First-principles data

| crystal | space group | case | theory | remark | result |
|---|---|---|---|---|---|
| amorphous In-Ga-Zn-O (In:Ga:Zn = 1:3:6) | - | In atom (bonded to 6 O; 2.98 Å from the defect) at interstitial H (charge -1; as a hydroxyl; nearest metals Ga at 2.5 Å, Zn at 2.5 Å, In at 3.0 Å, In at 3.0 Å and Ga at 3.0 Å) | LAK on r²SCAN geometries | such values missed their lab check, which had only other elements; a learned potential made the glass; it may ionize in a larger cell; metals trap two of the electrons, and in HSE06 such forms are almost never as stable as charge +1 | ¹¹⁵In NMR quadrupolar coupling parameter C_Q 153 MHz |
| supported Zn_2 cluster on bare GaAs(110) | - | most stable isomer lying flat on the surface | r²SCAN+rVV10 | - | minimum Zn-Zn interatomic distance in the cluster 2.90 angstrom; shortest adsorbate–Ga(surface) distance 2.48 angstrom; net atomic charge summed over the cluster, Bader method 0.41 e; net spin magnetisation of the cluster by Hirshfeld partitioning 0.0 μB; metal–support adhesion energy of the whole cluster, with the free cluster held in its adsorbed shape (positive if bound) 1.85 eV |
| SiCl* + H* → HCl* + Si* on the mixed cobalt–silicon-terminated (110) surface of CoSi2 | - | - | harmonic transition-state theory on r²SCAN+rVV10//rev-vdW-DF2 | the same calculation in rev-vdW-DF2 missed its lab check on barriers | log10(k_f/s⁻¹) at 200 °C, per site at unit coverages -9.0; log10(k_f/s⁻¹) at 300 °C, per site at unit coverages -5.1; log10(k_f/s⁻¹) at 400 °C, per site at unit coverages -2.3; log10 of the reverse rate constant in s⁻¹ at 300 °C, per site at unit coverages 9.5 |
| aqueous oxidation of the Si-H bond of Si-H at a corner of a ten-atom cage cut from silicon and capped with H, as on a (111) face (a cluster model of silicon) by H2SO5 | - | 3 extra waters included explicitly, relative to the preassociated etchant at 1 M, single-step oxidation path | B3LYP-D4/C-PCM | this method missed its lab check; B3LYP-D4 and ωB97M-V disagree, so the saddle may be misplaced | free-energy increase ΔG at 25 °C between the two states identified by ωB97M-V as setting the barrier 97.3 kJ mol⁻¹ |
| GaN(0001) with 75 % F coverage relative to top-layer Ga | - | ligand transfer F* + SiHCl(CH3)2 → Cl* + SiHF(CH3)2, which hands Cl to a top Ga atom (originally bonded to 3 N and 3 F), cell area 1.40 nm² | r²SCAN+rVV10 | not checked against measurements; other bonds change too; the polar slab has an unscreened field | reaction energy at infinite separation of both reactants and products -0.64 eV; energy to desorb the gaseous product 1.30 eV |
| amorphous Al2O3 on amorphous InGa3Zn2O8 | - | O atom (bonded to 2 Al at 1.70 to 1.81 Å with an angle of 156°; 4.7 Å from the defect's centre; 3.7 Å into the amorphous Al2O3 from the other interface) at an O vacancy (charge 0; 5.2 Å into the amorphous Al2O3 from the interface) in a stack | PBEsol ΔSCF on HSE06 geometries | atoms' shifts narrowly missed their lab check; one small model of the interface | defect-induced shift in the O 1s binding energy of the same atom 0.00 eV; O 1s chemical shift due to initial-state effects, relative to the same atom in the defect-free system 0.05 eV; O 1s ΔBE, final-state part (with defect minus without, same atom) -0.05 eV |
| gaseous S(OtBu)2 | - | name: bis(tert-butoxo)sulfur | binary-encounter-Bethe (BEB) theory on G0W0 levels//ωB97X-D3(BJ) | not checked against measurements | 70 eV total electron ionisation (EI) cross-section 30.3 Å²; 100 eV total electron ionisation (EI) cross-section 29.6 Å²; 200 eV total electron ionisation (EI) cross-section 23.6 Å²; 500 eV total electron ionisation (EI) cross-section 13.9 Å²; 1000 eV total electron ionisation (EI) cross-section 8.40 Å² |
| amorphous In-Zn oxide (In:Zn = 1:2) | - | O atom (bonded to 2 In and 2 Zn at 1.90 to 2.42 Å), defect-free, quenched sample 7 | r²SCAN with semicore states | such values missed their lab check; a learned potential made the glass | oxygen-17 quadrupolar coupling C_Q -2.21 MHz |
| Ga2O3 (amorphous) | - | O atom (neighbours Ga at 1.90 Å (which has 5 O), Ga at 1.90 Å (5 O), Ga at 1.95 Å (6 O)), non-defective cell, melt-quench realization 8, spectrum broadened by 1 eV, photon energies calibrated using the experimental ZnO peak | r²SCAN with a full core hole | not checked against measurements; a learned potential made the glass | O K-edge σ_abs at peak 1 of 4 1.17 Mb; cross section at the 2nd of 4 maxima in the O K-edge NEXAFS 0.56 Mb; O K-edge absorption cross section at the 3rd of 4 peaks 0.88 Mb; O K-edge NEXAFS peak height (absolute cross section, 4th of 4 peaks) 0.54 Mb |
| amorphous SiO2 surface model (OH coverage = 4.1 nm⁻²) | - | band of the symmetric Si-C stretch of CH3 bonded to Si (mixed with the symmetric Si-O stretch of O bonded to two Si; motion of the slab's own bonds; one mode per cell) at the reacting site after the step O-H* + SiMe3(OEt) → O-SiMe3* + EtOH, simulation cell of 1.5 nm² | GGA-PBEsol | such values missed their lab check in r2SCAN+rVV10; one small patch, and a learned potential made the glass; the product may have lower forms; less sure, as it couples to atoms that were held | harmonic wavenumber 585 cm^-1 |
| clean TiN(100) slab | - | Ru atom (bonded to 8 C) of intact adsorbed RuCpEt(CO)2, adsorbate coverage of 0.86 per nm² | PBEsol ΔSCF on r²SCAN+rVV10 geometries | not checked against measurements; less sure for a transition metal in a compound | core-level Ru 3d5/2 binding-energy shift (relative to Ru bonded to 8 C in gaseous RuCpEt(CO)2, after adding the adsorbate-free surface's work function) -3.22 eV |
| HfSiO4 | I41/amd | Ni migration by the interstitial mechanism, path: the lowest for long-range travel along one line, charge +2 | GGA-PBEsol | not checked against measurements | activation energy for migration 0.69 eV; migration volume (positive if pressure raises the barrier) 2.0 Å³ |